Calculated properties

zinc-blende GaP, Ga self-interstitial, charge +2, spin 1/2, about Td symmetry, nucleus: P with 5 Ga at 2.41 to 2.46 Å, 2.41 Å from the atom with the most spin, mean of 4 alike by DD-PBE0 on HSE06 geometries (remark: the isotropic part lacks core polarization) → ³¹P isotropic hyperfine interaction a_iso 79.8 MHz, axial hyperfine parameter b of phosphorus-31 (with A∥ = a + 2b) 7.06 MHz
wurtzite GaN (P63mc), P on N's site next to interstitial H, charge 0, spin 1/2, about Cs symmetry, nucleus: P with 1 H at 1.69 Å and 4 Ga at 2.22 to 2.27 Å, part of the defect, 1.69 Å from the atom with the most spin by HSE (remark: this charge is never the stable one; the isotropic part lacks core polarization) → ³¹P isotropic hyperfine interaction a_iso 290 MHz, axial hyperfine parameter b of phosphorus-31 (with A∥ = a + 2b) 29.3 MHz
ZB InP, vacancy on the In sublattice, charge -1, spin 1, about C2v symmetry, nucleus: P with 4 In at 2.56 to 2.57 Å, 4.09 Å from the atom with the most spin, mean of 4 alike by DD-PBE0 on HSE06 geometries (remark: a lower, rearranged state exists; the ground state is unsure; the isotropic part lacks core polarization) → ³¹P isotropic hyperfine interaction a_iso 13.7 MHz, axial hyperfine parameter b of phosphorus-31 (with A∥ = a + 2b) 8.35 MHz
α-quartz SiO2 (P3221), As on Si's site next to P on Si's site, charge -1, spin 1/2, about C1 symmetry, nucleus: P with 4 O at 1.45 to 1.57 Å, part of the defect, 3.87 Å from the atom with the most spin by r²SCAN on HSE06 geometries (remark: this charge is never the stable one; the isotropic part lacks core polarization) → ³¹P isotropic hyperfine interaction a_iso 26.9 MHz, axial hyperfine parameter b of phosphorus-31 (with A∥ = a + 2b) 2.63 MHz
4H-SiC (P6₃mc), vacancy on the C sublattice adjacent to P replacing C, 4H polytype, charge 0, spin 1/2, on the hexagonal site of C and the quasi-cubic site of C, about Cs symmetry, nucleus: P with 4 Si at 2.14 to 2.26 Å, part of the defect, 3.4 Å from the atom with the most spin by r²SCAN on HSE06 geometries (remark: this charge is never the stable one; the isotropic part lacks core polarization) → ³¹P isotropic hyperfine interaction a_iso -17.0 MHz, axial hyperfine parameter b of phosphorus-31 (with A∥ = a + 2b) -0.99 MHz
α-Al₂O₃, P replacing O, charge 0, spin 1/2, about C2 symmetry, nucleus: P with 4 Al at 2.12 to 2.24 Å, part of the defect and with the most spin by DD-PBE0 on HSE06 geometries (remark: the isotropic part lacks core polarization) → ³¹P isotropic hyperfine interaction a_iso 102 MHz, axial hyperfine parameter b of phosphorus-31 (with A∥ = a + 2b) 272 MHz